Computed values

HgCd5Te6 in R3, neutral tellurium vacancy (site 3 of 4), cell size N_atoms = 24 by r2SCAN+rVV10 -> computed maximum bandgap in the neighbourhood of the Fermi energy 0.875 eV, computed HOMO-LUMO gap 0.875 eV